| Crystal | Symmetry | Case | Functional | Remark | Result |
|---|---|---|---|---|---|
| Ta3Ti2 | R-3m, #166 | - | r2SCAN+rVV10 | - | ΔE_f 0.07 eV per atom |
| MnMgRb2F6 | Fm-3m, #225 | - | r2SCAN+U | the magnetic order is undecided | maximum on-site magnetic moment 4.29 μ_B; net magnetization 0.00 T; energy change from FM to the most stable non-FM ordering 0.0 meV per magnetic atom |
| GaGe4As | P3m1, #156 | temperature: 300 | DFT (r2SCAN) | - | largest principal value of the r2SCAN BTE lattice thermal conductivity tensor at room temperature 43.15 W/(m·K); isotope-pure κ_ph at room temperature, averaged over directions (BTE, r2SCAN) 45.02 W/(m·K); 4-phonon to total scattering rate ratio for heat-carrying modes (phonon BTE, r2SCAN, 300 K) 8.5 %; phonon mean free path at 50% cumulative lattice thermal conductivity at room temperature (BTE, r2SCAN) 199.1 nm; κ_L along a at room temperature (BTE, r2SCAN) 43.15 W/(m·K); lattice contribution to the thermal conductivity along b at room temperature (Boltzmann transport, r2SCAN meta-GGA) 43.15 W/(m·K) |
| Sn3PbO8 | P2, #3 | - | G0W0 with spin-orbit coupling | - | calculated bandgap 2.49 eV |